First-principles data

Within HSE06+D3, NaRe8Te8Se8Cl31 (P1) is found to have a magnetic moment of 0.00 μB/atom. Within DFT-r2SCAN, interstitial He in SrCrN2 (P21/c) is found to have a binding energy of one added He atom of -1.11 eV, a volume that one added He atom takes up of 2.8 Å³ and a change of the cell's net moment with one He atom added of 0.00 μB.